| formula | symmetry | method | volume-normalised absorption cross-section of a small spherical particle in water over 400–700 nm [μm²/μm³] | volume-normalised absorption cross-section of a small spherical particle in water over 700–1350 nm [μm²/μm³] |
|---|---|---|---|---|
| SrLa3O4Se3 | Amm2 | r2SCAN | 20 | 2.3 |
| Cu2PS3 | Imm2 | r2SCAN | 9.7 | 4.8 |
| ordered Sn3PSe1.5S0.5 | C2/m | r2SCAN+rVV10 | 8.4 | 4.3 |
| Tl2AuFr | Cmcm | r2SCAN | 17 | 9.8 |
| WRu5 | Amm2 | r2SCAN | 6.6 | 3.0 |
| Ir4Ba3Ge4 | I-43m | r2SCAN | 14 | 6.6 |
| Cu2IrHf3 | P-3m1 | r2SCAN | 21 | 4.2 |
| ZnAuRhSc | F-43m | r2SCAN | 21 | 5.9 |
| Ga3La2Si | P-6m2 | r2SCAN | 14 | 4.3 |
| Cu12Al3Si | P4/mmm | r2SCAN | 24 | 1.9 |
| GaZn2Pd5Ca2 | P4/mbm | r2SCAN | 23 | 4.4 |
| NbAgZn2 | P4/mmm | r2SCAN | 15 | 6.5 |